Calculated properties

| formula | space group | case | functional | result |
|---|---|---|---|---|
| Au3Ag2In2(001) surface | C2/m | d_slab = 12.9 Å | MS-PBEl | work function 4.6 eV |
| ordered Hf1.5Ti1.5CN2 | P3m1 | Mo_{Hf} defect (site 2 of 3), 1 in every 12 substituted | PET-OMat-S (machine-learned potential) | substitution energy 2.7 eV |
| Ba3SiO5 (tribarium silicate) | I4/mcm | Sc_{Ba} defect (10-fold site), 1 in every 12 substituted | HSEsol | calculated widest gap near the Fermi level 3.673 eV; calculated gap between filled and empty levels 1.171 eV; net spin moment of the cell 1 μB; largest spin moment on one atom 0.067 μB |
| HfIr3B4 | P-3 | neutral Hf vacancy, 48-atom cell | DFT-r2SCAN | density of states within about 0.4 eV of the Fermi level 0.174 states/eV per atom |